With HSE03, we obtain for TiSnS4 [P-6m2] (on the lattice of WSnS4) a computed minimum vertical band gap of 1.170 eV. Calculations on ZrHf$_2$GeO$_8$ [Amm2, #38] with GW (G₀W₀@PBEsol) yield a computed electronic band gap of 4.02 eV. With PET-OMat-S (machine-learned potential), we obtain for PbSnSi [Cm, #8] a volume per atom of 32.5 A^3/atom. With PBE, we obtain for TaNbC2 [P-6m2] (-0.75% biaxial strain in the (0001) plane) a cell parameter a of 3.032 angstrom, a unit-cell edge length c of 11.54 angstrom, a ρ of 10.77 g cm⁻³, a nearest-neighbor distance averaged over all atoms of 2.266 angstrom, a shortest Ta–neighbor distance in the first coordination shell of 2.264 angstrom and a longest Ta–X distance (X = first-shell neighbor) of 2.270 angstrom. With PBE0@PBE, we obtain for Mg2SSe [P-4m2] (+1% uniaxial strain along [110]) a computed minimum vertical band gap of 4.475 eV. Calculations on TiGeSiO6 [P2] (-3% uniaxial strain along [010], other dimensions held) with r2SCAN (remark: doubtful) yield a hole effective mass (harmonic mean over directions) of 2.715 m₀ and a strain-induced change in total energy of 7.378 meV atom⁻¹. Calculations on RbK3Mn2F12 [P-4m2] with PBE+U yield a volume per atom of 16.8 A^3/atom. With SevenNet-l3i5 (machine-learned potential), we obtain for In2GaAlO6 [P-6m2] (+0.8% axial strain in the [0001] direction) a strain-induced change in total energy of 0.454 meV atom⁻¹ and a stress along the uniaxial loading direction (positive for tension) of 1.574 GPa.